Relaxed structures from a DFT study of the aqueous equilibrium [Mn(C2H8N2)(H2O)4]²⁺ ⇌ [Mn(C2H8N2)(OH)(H2O)3]⁺ + H⁺; ligand, in any protonation state: ethylenediamine

They can include metastable forms and fragments. Learned potentials proposed many of the starting structures.

A dissolved species (2 C, 13 H, 1 Mn, 2 N and 3 O atoms, charge +1, sextet), relaxed in B3LYP-D4 in a continuum of water:
21
pbc="F F F"
Mn 0.716 0.38 0.724
N 0.747 -1.351 -0.74
C -0.571 -1.408 -1.407
C -1.677 -1.171 -0.385
N -1.467 0.127 0.292
H 1.496 -1.292 -1.433
H 0.913 -2.218 -0.221
H -0.598 -0.616 -2.173
H -0.738 -2.371 -1.917
H -2.66 -1.223 -0.881
H -1.647 -1.961 0.382
H -2.05 0.191 1.129
H -1.769 0.892 -0.318
O 1.959 1.534 -0.715
O 1.591 -0.206 2.412
O 0.322 2.468 1.56
H 1.877 1.34 -1.663
H -0.323 3.015 1.084
H 1.911 -1.118 2.43
H 1.94 2.502 -0.644
H 0.031 2.486 2.486

A dissolved species (2 C, 11 H, 1 Mn, 2 N and 2 O atoms, charge +1, sextet), relaxed in B3LYP-D4 in a continuum of water:
18
pbc="F F F"
Mn 1.054 -0.557 -0.65
N 0.493 1.337 0.317
C -0.462 1.019 1.407
C -1.427 -0.07 0.953
N -0.668 -1.272 0.531
H 1.283 1.875 0.683
H 0.042 1.943 -0.376
H -1.027 1.91 1.724
H 0.12 0.664 2.271
H -2.007 0.284 0.086
H -2.137 -0.299 1.763
H -1.276 -1.914 0.018
H -0.346 -1.788 1.355
O 0.085 -0.439 -2.595
O 2.758 -1.463 -0.907
H -0.662 0.173 -2.7
H 0.634 -0.325 -3.388
H 3.543 -1.078 -0.494

A dissolved species (2 C, 17 H, 1 Mn, 2 N and 5 O atoms, charge +1, sextet), relaxed in B3LYP-D4 in a continuum of water:
27
pbc="F F F"
Mn -0.207 0.812 0.746
N -0.84 -1.091 -0.318
C 0.028 -2.284 -0.433
C 1.462 -1.955 -0.832
N 1.528 -1.133 -2.052
H -1.725 -1.375 0.11
H -1.098 -0.771 -1.255
H -0.399 -2.998 -1.159
H 0.052 -2.787 0.545
H 1.954 -1.392 -0.023
H 2.004 -2.91 -0.942
H 2.496 -1.069 -2.376
H 1.006 -1.574 -2.815
O 0.021 3.037 1.305
O 1.218 0.337 2.106
O -2.055 1.767 -0.351
O -1.879 0.543 2.309
O 0.87 1.308 -1.162
H 0.399 3.203 2.184
H -0.791 3.568 1.275
H 1.891 -0.294 1.818
H -1.865 1.975 -1.279
H -2.857 1.221 -0.379
H -1.547 0.354 3.201
H -2.493 1.287 2.422
H 1.129 0.421 -1.6
H 1.697 1.8 -1.046

A dissolved species (2 C, 15 H, 1 Mn, 2 N and 4 O atoms, charge +1, sextet), relaxed in B3LYP-D4 in a continuum of water:
24
pbc="F F F"
Mn -0.764 -1.216 -0.726
N -0.926 0.289 0.94
C 0.236 0.889 1.63
C 1.1 1.761 0.73
N 2.002 0.989 -0.167
H -1.528 1.042 0.593
H -1.493 -0.197 1.641
H 0.843 0.08 2.067
H -0.102 1.526 2.464
H 0.478 2.409 0.096
H 1.728 2.404 1.36
H 2.607 0.361 0.377
H 1.473 0.374 -0.927
O 0.811 -2.39 0.511
O -2.306 0.018 -1.965
O -1.964 -2.819 -0.649
O 0.777 -0.525 -1.883
H 2.625 1.626 -0.675
H 0.449 -2.907 1.249
H 1.515 -1.851 0.906
H -3.219 -0.01 -1.637
H -2.104 0.963 -2.06
H -2.759 -2.782 -1.198
H 0.521 -0.032 -2.675

A dissolved species with 12 outer waters (2 C, 37 H, 1 Mn, 2 N and 15 O atoms, charge +1, sextet), relaxed in B3LYP-D4 in a continuum of water:
57
pbc="F F F"
Mn 0.044 0.11 -0.877
N 0.227 -1.882 -1.995
C -1.126 -2.444 -2.166
C -1.958 -2.216 -0.907
N -2.045 -0.777 -0.599
H 0.704 -1.817 -2.895
H 0.793 -2.504 -1.409
H -1.604 -1.934 -3.017
H -1.103 -3.522 -2.4
H -2.952 -2.675 -1.04
H -1.477 -2.719 -0.053
H -2.437 -0.644 0.338
H -2.694 -0.322 -1.245
O 1.969 0.885 -1.742
O 0.845 -0.672 0.925
O -0.34 2.137 -0.016
H 2.611 0.159 -1.94
H -1.228 2.506 -0.229
H 1.06 -1.613 0.791
H 2.441 1.495 -1.124
H -0.273 2.218 0.965
O -3.464 1.42 -2.453
H -3.4 2.044 -1.689
H -3.987 1.882 -3.126
O 3.669 -1.199 -2.23
H 4.483 -0.946 -2.689
H 3.956 -1.472 -1.325
O -3.231 2.34 2.258
H -2.297 2.487 2.526
H -3.321 1.358 2.292
O -0.523 -0.356 3.041
H 0.043 -0.549 2.194
H -0.126 -0.857 3.768
O -0.807 1.008 -2.863
H -1.776 1.206 -2.807
H -0.385 1.845 -3.107
O 3.119 0.222 1.653
H 3.146 0.258 2.621
H 2.173 -0.114 1.398
O -0.451 2.31 2.727
H -0.398 1.355 2.998
H 0.173 2.792 3.289
O -2.945 3.033 -0.325
H -3.152 2.8 0.623
H -3.109 3.985 -0.408
O 1.847 -3.364 0.272
H 2.748 -2.974 0.35
H 1.812 -4.058 0.946
O -3.122 -0.423 2.301
H -3.675 -0.969 2.878
H -2.2 -0.498 2.66
O 4.197 -1.903 0.367
H 3.932 -1.121 0.921
H 5.068 -2.184 0.685
O 3.19 2.465 0.147
H 3.247 1.707 0.786
H 4.108 2.703 -0.049

A dissolved species with 12 outer waters (2 C, 41 H, 1 Mn, 2 N and 17 O atoms, charge +1, sextet), relaxed in B3LYP-D4 in a continuum of water:
63
pbc="F F F"
Mn -0.125 -0.082 0.545
N -0.572 -2.167 -0.232
C 0.329 -3.329 -0.086
C 1.787 -3.012 -0.391
N 1.958 -2.358 -1.7
H -1.474 -2.413 0.177
H -0.774 -2.029 -1.226
H -0.011 -4.156 -0.736
H 0.268 -3.687 0.952
H 2.184 -2.332 0.375
H 2.357 -3.955 -0.32
H 2.952 -2.294 -1.926
H 1.535 -2.921 -2.443
O -0.074 2.183 0.759
O 1.464 -0.261 1.911
O -2.094 0.515 -0.598
O -1.547 -0.466 2.287
O 1.118 0.159 -1.316
H 0.415 2.387 1.587
H -0.962 2.588 0.844
H 2.339 -0.465 1.534
H -1.784 0.735 -1.512
H -2.75 -0.209 -0.736
H -1.006 -0.95 2.957
H -1.898 0.345 2.737
H 1.455 -0.779 -1.549
H 1.915 0.723 -1.177
O 3.286 3.496 1.167
H 2.8 4.299 0.926
H 2.722 3.047 1.848
O -1.776 -1.843 -3.193
H -1.958 -2.153 -4.092
H -1.464 -0.909 -3.286
O -0.723 2.774 -4.868
H 0.047 2.709 -5.455
H -0.648 3.655 -4.469
O -0.896 0.731 -3.018
H -0.793 1.467 -3.664
H -0.04 0.632 -2.532
O -3.669 -2.106 1.478
H -2.941 -1.516 1.774
H -3.714 -1.972 0.51
O -2.616 1.795 3.357
H -1.952 2.34 3.807
H -2.762 2.237 2.487
O 1.677 2.108 2.847
H 1.631 1.119 2.56
H 1.577 2.143 3.808
O -3.733 -1.593 -1.316
H -4.569 -1.326 -1.725
H -3.107 -1.77 -2.064
O 0.382 -1.799 3.695
H 0.621 -1.485 4.579
H 0.929 -1.239 3.048
O 4.16 -0.545 0.71
H 4.832 -0.245 1.34
H 3.972 0.243 0.149
O -2.814 2.704 0.79
H -2.735 1.916 0.195
H -3.373 3.351 0.334
O 3.374 1.635 -0.795
H 3.333 2.374 -0.13
H 3.933 1.955 -1.519
